Simulation summary

Q: What does r2SCAN+rVV10 give for a substitutional cobalt impurity at the indium site ($\mathrm{Co_{In}}$) in zinc-blende InP?
A: The d$_{NN}$(Co–P) at q = +2 is 2.18 Å, the off-centre displacement of the Co atom at charge +2 is 0.07 Å, the d$_{NN}$(Co–P) at q = 0 is 2.31 Å, the off-centre displacement of the Co atom at charge 0 is 0.03 Å, the d$_{NN}$(Co–P) at q = -1 is 2.33 Å and the off-centre displacement of the Co atom at charge -1 is 0.05 Å.